First-principles data

At the DFT (r2SCAN) level, LaAu$_{2}$Al$_{2}$ intermetallic (P4/nmm) (face: (1 1 2), rich: Au) shows a γ_(112) (most stable termination, Au-rich limit) of 1.13 J/m^2 and a work function of the most stable (112) termination in the Au-rich limit of 3.88 eV.